DFT results

Within B3LYP-D4/C-PCM, the first transition state in the aqueous cleavage of the Si-H bond of Si(SiH3)(OH)2-H (a cluster model of silicon) by F⁻ with NH4⁺ (3 further explicit waters, etchant at 1 mol/L, its parts already together, associative path; at this point: Si-F forms) is found to have a r(Si–H_leaving) of 1.480 Å, a magnitude of the imaginary wavenumber of 55 cm^-1, a Si-F distance (forming bond) of 2.343 Å and an angle between the incoming and leaving groups at the reaction center of 79 degrees.